First-principles data

## Pt(acac)2 on Pt(111), acac: acetylacetonate
detailed balance with unit sticking on optB88-vdW//rev-vdW-DF2 results
remark: the same calculation in rev-vdW-DF2 missed its lab check on binding energies
log₁₀ of the desorption rate coefficient in s⁻¹ at 200 °C: -7.0
log₁₀ of the desorption rate coefficient in s⁻¹ at 300 °C: -2.2
log₁₀ of the desorption rate coefficient in s⁻¹ at 400 °C: 1.1

## Mo(C6H6)(CO)3 adsorbate on Mo(110)
detailed balance with unit sticking on optB88-vdW//rev-vdW-DF2 results
remark: the same calculation in rev-vdW-DF2 missed its lab check on binding energies
log₁₀ of the desorption rate coefficient in s⁻¹ at 200 °C: -33.7
log₁₀ of the desorption rate coefficient in s⁻¹ at 300 °C: -24.3
log₁₀ of the desorption rate coefficient in s⁻¹ at 400 °C: -17.7

## CH3CH2CHCH2 adsorbate on Ru(10-15)
detailed balance with unit sticking on optB88-vdW//rev-vdW-DF2 results
remark: the same calculation in rev-vdW-DF2 missed its lab check on binding energies
log₁₀ of the desorption rate coefficient in s⁻¹ at 200 °C: -2.6
log₁₀ of the desorption rate coefficient in s⁻¹ at 300 °C: 0.9
log₁₀ of the desorption rate coefficient in s⁻¹ at 400 °C: 3.4

## AlCl adsorbed on Rh(111)
detailed balance with unit sticking on r²SCAN+rVV10//rev-vdW-DF2 results
remark: the same calculation in rev-vdW-DF2 missed its lab check on binding energies; the slab's lower magnetic state isn't used
log₁₀ of the desorption rate coefficient in s⁻¹ at 200 °C: -24.6
log₁₀ of the desorption rate coefficient in s⁻¹ at 300 °C: -17.6
log₁₀ of the desorption rate coefficient in s⁻¹ at 400 °C: -12.7

## Al(CH3CH(CH2)CH3)2Cp adsorbed on Al-terminated θ-CuAl2(001)
detailed balance with unit sticking on optB88-vdW//rev-vdW-DF2 results
remark: the same calculation in rev-vdW-DF2 missed its lab check on binding energies
log₁₀ of the desorption rate coefficient in s⁻¹ at 200 °C: 4.3
log₁₀ of the desorption rate coefficient in s⁻¹ at 300 °C: 7.0
log₁₀ of the desorption rate coefficient in s⁻¹ at 400 °C: 8.8

## WOF adsorbate on W(110)
detailed balance with unit sticking on r²SCAN+rVV10//rev-vdW-DF2 results
remark: the same calculation in rev-vdW-DF2 missed its lab check on binding energies
log₁₀ of the desorption rate coefficient in s⁻¹ at 200 °C: -49.9
log₁₀ of the desorption rate coefficient in s⁻¹ at 300 °C: -38.0
log₁₀ of the desorption rate coefficient in s⁻¹ at 400 °C: -29.7

## SiCl3OH on CsCl-type RuSi(110) terminated by both Ru and Si
detailed balance with unit sticking on optB88-vdW//rev-vdW-DF2 results
remark: the same calculation in rev-vdW-DF2 missed its lab check on binding energies
log₁₀ of the desorption rate coefficient in s⁻¹ at 200 °C: 11.3
log₁₀ of the desorption rate coefficient in s⁻¹ at 300 °C: 12.2
log₁₀ of the desorption rate coefficient in s⁻¹ at 400 °C: 12.9

## SiH3N(CH3)2 adsorbed on Si-terminated hexagonal MoSi2(10-11)
detailed balance with unit sticking on rev-vdW-DF2 results
remark: this method missed its lab check on binding energies
log₁₀ of the desorption rate coefficient in s⁻¹ at 200 °C: 10.7
log₁₀ of the desorption rate coefficient in s⁻¹ at 300 °C: 11.8
log₁₀ of the desorption rate coefficient in s⁻¹ at 400 °C: 12.6

## CH3CHCH2 adsorbed on Cu(111)
detailed balance with unit sticking on optB88-vdW//rev-vdW-DF2 results
remark: the same calculation in rev-vdW-DF2 missed its lab check on binding energies
log₁₀ of the desorption rate coefficient in s⁻¹ at 200 °C: 11.8
log₁₀ of the desorption rate coefficient in s⁻¹ at 300 °C: 12.5
log₁₀ of the desorption rate coefficient in s⁻¹ at 400 °C: 13.0

## adsorbed MoF5 on β-phase Mo2N(001) with a mixed Mo–N termination
detailed balance with unit sticking on r²SCAN+rVV10//rev-vdW-DF2 results
remark: the same calculation in rev-vdW-DF2 missed its lab check on binding energies; may include the slab's own magnetism
log₁₀ of the desorption rate coefficient in s⁻¹ at 200 °C: -47.5
log₁₀ of the desorption rate coefficient in s⁻¹ at 300 °C: -35.8
log₁₀ of the desorption rate coefficient in s⁻¹ at 400 °C: -27.6

## cyclo[C(CH2)CHCHCHCH] adsorbed on the Ni-terminated (100) surface of δ-Ni2Si (lattice axes b < a < c)
detailed balance with unit sticking on optB88-vdW//rev-vdW-DF2 results
remark: the same calculation in rev-vdW-DF2 missed its lab check on binding energies
log₁₀ of the desorption rate coefficient in s⁻¹ at 200 °C: -9.1
log₁₀ of the desorption rate coefficient in s⁻¹ at 300 °C: -4.4
log₁₀ of the desorption rate coefficient in s⁻¹ at 400 °C: -1.1

## SiI4 adspecies on the Si termination of Mo5Si3(110)
detailed balance with unit sticking on rev-vdW-DF2 results
remark: this method missed its lab check on binding energies
log₁₀ of the desorption rate coefficient in s⁻¹ at 200 °C: -10.9
log₁₀ of the desorption rate coefficient in s⁻¹ at 300 °C: -6.0
log₁₀ of the desorption rate coefficient in s⁻¹ at 400 °C: -2.6

## cyclo[CH(CH3)CH2CH2CH2CH2] adsorbed on Si-terminated ZrSi2(021) (axes c < a < b)
detailed balance with unit sticking on r²SCAN+rVV10//rev-vdW-DF2 results
remark: the same calculation in rev-vdW-DF2 missed its lab check on binding energies
log₁₀ of the desorption rate coefficient in s⁻¹ at 200 °C: 11.7
log₁₀ of the desorption rate coefficient in s⁻¹ at 300 °C: 12.4
log₁₀ of the desorption rate coefficient in s⁻¹ at 400 °C: 13.0

## TiI4 adsorbed on Si-terminated C49-TiSi2(021) (axes a < c < b)
detailed balance with unit sticking on r²SCAN+rVV10//rev-vdW-DF2 results
remark: the same calculation in rev-vdW-DF2 missed its lab check on binding energies; the surface itself rearranges
log₁₀ of the desorption rate coefficient in s⁻¹ at 200 °C: -3.2
log₁₀ of the desorption rate coefficient in s⁻¹ at 300 °C: 0.4
log₁₀ of the desorption rate coefficient in s⁻¹ at 400 °C: 3.0

## BH3 adsorbate on Ni(111)
detailed balance with unit sticking on optB88-vdW//rev-vdW-DF2 results
remark: the same calculation in rev-vdW-DF2 missed its lab check on binding energies
log₁₀ of the desorption rate coefficient in s⁻¹ at 200 °C: -5.6
log₁₀ of the desorption rate coefficient in s⁻¹ at 300 °C: -1.7
log₁₀ of the desorption rate coefficient in s⁻¹ at 400 °C: 1.0

## MoO2I adspecies on the Si termination of Mo3Si(110)
detailed balance with unit sticking on optB88-vdW//rev-vdW-DF2 results
remark: the same calculation in rev-vdW-DF2 missed its lab check on binding energies
log₁₀ of the desorption rate coefficient in s⁻¹ at 200 °C: -29.4
log₁₀ of the desorption rate coefficient in s⁻¹ at 300 °C: -21.0
log₁₀ of the desorption rate coefficient in s⁻¹ at 400 °C: -15.1

## SiO/IrSi(011), Si-terminated, axes b < a < c
detailed balance with unit sticking on rev-vdW-DF2 results
remark: this method missed its lab check on binding energies
log₁₀ of the desorption rate coefficient in s⁻¹ at 200 °C: -16.8
log₁₀ of the desorption rate coefficient in s⁻¹ at 300 °C: -10.9
log₁₀ of the desorption rate coefficient in s⁻¹ at 400 °C: -6.8

## HCN on the γ-TiAl(110) surface terminated by Al
detailed balance with unit sticking on optB88-vdW//rev-vdW-DF2 results
remark: the same calculation in rev-vdW-DF2 missed its lab check on binding energies
log₁₀ of the desorption rate coefficient in s⁻¹ at 200 °C: -9.4
log₁₀ of the desorption rate coefficient in s⁻¹ at 300 °C: -4.8
log₁₀ of the desorption rate coefficient in s⁻¹ at 400 °C: -1.6

## Al(acac)(N(CH3)2)2 on the mixed Al/Rh termination of RhAl(110), acac: acetylacetonate
detailed balance with unit sticking on rev-vdW-DF2 results
remark: this method missed its lab check on binding energies
log₁₀ of the desorption rate coefficient in s⁻¹ at 200 °C: -1.7
log₁₀ of the desorption rate coefficient in s⁻¹ at 300 °C: 2.6
log₁₀ of the desorption rate coefficient in s⁻¹ at 400 °C: 5.5

## CH3C(O)CHCCH2/Al3Sc(111) with mixed Al/Sc termination
detailed balance with unit sticking on r²SCAN+rVV10//rev-vdW-DF2 results
remark: the same calculation in rev-vdW-DF2 missed its lab check on binding energies
log₁₀ of the desorption rate coefficient in s⁻¹ at 200 °C: -17.1
log₁₀ of the desorption rate coefficient in s⁻¹ at 300 °C: -10.8
log₁₀ of the desorption rate coefficient in s⁻¹ at 400 °C: -6.3

## SiO adspecies on the Al termination of Al3Ta(110)
detailed balance with unit sticking on RPBE//rev-vdW-DF2 results
remark: the same calculation in rev-vdW-DF2 missed its lab check on binding energies
log₁₀ of the desorption rate coefficient in s⁻¹ at 200 °C: -0.6
log₁₀ of the desorption rate coefficient in s⁻¹ at 300 °C: 2.3
log₁₀ of the desorption rate coefficient in s⁻¹ at 400 °C: 4.4

## CH3CHNCH3/IrAl(110) with mixed Al/Ir termination
detailed balance with unit sticking on optB88-vdW//rev-vdW-DF2 results
remark: the same calculation in rev-vdW-DF2 missed its lab check on binding energies
log₁₀ of the desorption rate coefficient in s⁻¹ at 200 °C: 4.1
log₁₀ of the desorption rate coefficient in s⁻¹ at 300 °C: 6.7
log₁₀ of the desorption rate coefficient in s⁻¹ at 400 °C: 8.4

## SiCl2I2 adsorbed on Si-terminated MnP-type RhSi(011) (axes b < a < c)
detailed balance with unit sticking on r²SCAN+rVV10//rev-vdW-DF2 results
remark: the same calculation in rev-vdW-DF2 missed its lab check on binding energies
log₁₀ of the desorption rate coefficient in s⁻¹ at 200 °C: 8.1
log₁₀ of the desorption rate coefficient in s⁻¹ at 300 °C: 9.5
log₁₀ of the desorption rate coefficient in s⁻¹ at 400 °C: 10.5

## IrF3 adsorbate on Ir(111)
detailed balance with unit sticking on optB88-vdW//rev-vdW-DF2 results
remark: the same calculation in rev-vdW-DF2 missed its lab check on binding energies
log₁₀ of the desorption rate coefficient in s⁻¹ at 200 °C: -25.8
log₁₀ of the desorption rate coefficient in s⁻¹ at 300 °C: -18.2
log₁₀ of the desorption rate coefficient in s⁻¹ at 400 °C: -12.8

## SiBr4 adsorbed on Si-terminated TaSi2(10-12)
detailed balance with unit sticking on rev-vdW-DF2 results
remark: this method missed its lab check on binding energies
log₁₀ of the desorption rate coefficient in s⁻¹ at 200 °C: 11.7
log₁₀ of the desorption rate coefficient in s⁻¹ at 300 °C: 12.5
log₁₀ of the desorption rate coefficient in s⁻¹ at 400 °C: 13.0

## AlCp adsorbed on Al-terminated RuAl(100)
detailed balance with unit sticking on r²SCAN+rVV10//rev-vdW-DF2 results
remark: the same calculation in rev-vdW-DF2 missed its lab check on binding energies
log₁₀ of the desorption rate coefficient in s⁻¹ at 200 °C: 5.8
log₁₀ of the desorption rate coefficient in s⁻¹ at 300 °C: 7.4
log₁₀ of the desorption rate coefficient in s⁻¹ at 400 °C: 8.5

## SiH3N(CH3)2/PtSi(011), Si-terminated, axes b < a < c
detailed balance with unit sticking on rev-vdW-DF2 results
remark: this method missed its lab check on binding energies
log₁₀ of the desorption rate coefficient in s⁻¹ at 200 °C: 4.3
log₁₀ of the desorption rate coefficient in s⁻¹ at 300 °C: 6.6
log₁₀ of the desorption rate coefficient in s⁻¹ at 400 °C: 8.2

## CH3I adsorbate on Co(0001)
detailed balance with unit sticking on rev-vdW-DF2 results
remark: this method missed its lab check on binding energies
log₁₀ of the desorption rate coefficient in s⁻¹ at 200 °C: 5.4
log₁₀ of the desorption rate coefficient in s⁻¹ at 300 °C: 7.0
log₁₀ of the desorption rate coefficient in s⁻¹ at 400 °C: 8.1

## EtCpH adsorbed on Co/Si-terminated CoSi2(110), EtCpH: 1-ethylcyclopentadiene
detailed balance with unit sticking on r²SCAN+rVV10//rev-vdW-DF2 results
remark: the same calculation in rev-vdW-DF2 missed its lab check on binding energies
log₁₀ of the desorption rate coefficient in s⁻¹ at 200 °C: -0.2
log₁₀ of the desorption rate coefficient in s⁻¹ at 300 °C: 3.3
log₁₀ of the desorption rate coefficient in s⁻¹ at 400 °C: 5.8

## H2/Ti5Si3(0001) with mixed Si/Ti termination
detailed balance with unit sticking on r²SCAN+rVV10//rev-vdW-DF2 results
remark: the same calculation in rev-vdW-DF2 missed its lab check on binding energies; run without spin, with rev-vdW-DF2's change with spin added; the program warned about an electronic state
log₁₀ of the desorption rate coefficient in s⁻¹ at 200 °C: 10.5
log₁₀ of the desorption rate coefficient in s⁻¹ at 300 °C: 11.1
log₁₀ of the desorption rate coefficient in s⁻¹ at 400 °C: 11.5

## Al(CH3CH(CH2)CH3)2(CH2CHCH2) adsorbed on Al/Co-terminated CoAl(110)
detailed balance with unit sticking on RPBE//rev-vdW-DF2 results
remark: the same calculation in rev-vdW-DF2 missed its lab check on binding energies; a bond is so stretched that an adsorbate may be little more than its pieces; the program warned about an electronic state; some starts fell apart, so it may be short-lived
log₁₀ of the desorption rate coefficient in s⁻¹ at 200 °C: 9.4
log₁₀ of the desorption rate coefficient in s⁻¹ at 300 °C: 11.1
log₁₀ of the desorption rate coefficient in s⁻¹ at 400 °C: 12.3

## SiH2Br2 adsorbed on Si-terminated NbSi2(10-12)
detailed balance with unit sticking on r²SCAN+rVV10//rev-vdW-DF2 results
remark: the same calculation in rev-vdW-DF2 missed its lab check on binding energies; some starts fell apart, so it may be short-lived
log₁₀ of the desorption rate coefficient in s⁻¹ at 200 °C: 6.1
log₁₀ of the desorption rate coefficient in s⁻¹ at 300 °C: 7.9
log₁₀ of the desorption rate coefficient in s⁻¹ at 400 °C: 9.2